Formula; Space group; System; Theory; Remark; Result; experimental value
rhombohedral K2SrNb6Cl18 (0001); R-3, rhombohedral; terminated by half a layer of Sr over KCl3; DFT (r2SCAN); -; out-of-plane displacement of outer strontium atoms (positive away from the slab centre) -2.12 Å; -
LaSF; P4/nmm; F and S on each other's sites, charge: 0; DFT (r2SCAN); -; energy required to interchange two atoms on nearby lattice sites 2.11 eV; -
tetragonal MgCdZn2Te4; I-42m, tetragonal; cadmium vacancy; r²SCAN+rVV10 with HSE06 band edges; -; luminescence band width at 300 K for capture of an electron by the defect with charge -1 0.29 eV; -
hexagonal Hf6CoGa2 (10-10); P-62m, hexagonal; terminated by Hf over Ga; DFT (r2SCAN); -; average surface stress (f_xx + f_yy)/2 (positive in tension) 1.9 N/m; -
Mg2In; P-62m; (10-10) surface, ending in Mg over In, Mg and Mg2In; DFT (r2SCAN); -; out-of-plane displacement of outer magnesium atoms (positive away from the slab centre) -0.03 Å; -
hexagonal Ba3Sr3As2P4 (11-20); P-62m, hexagonal; terminated by 2 Ba over Ba, from the bulk band edges; r²SCAN+rVV10; The ionisation energy lies outside the usual range, so it may be wrong; ionisation energy 1.73 eV; -
wurtzite CdSe; P6_3mc, hexagonal; nickel on the cadmium site; r²SCAN+rVV10 with HSE06 band edges; -; luminescence band width at 300 K for capture of an electron by the defect with charge +1 0.26 eV; -
monoclinic Zn2Ti3O8; C2/m, monoclinic; -; DFT (r2SCAN); -; "ΔE_hull 47 meV/atom; crystal binding energy relative to isolated atoms 5.83 eV per atom; ρ 4.63 g/cm³"; ZnTi1.5O4 (alloy, spinel, Fd-3m): density = 4.52 g/cm³ (X-ray density)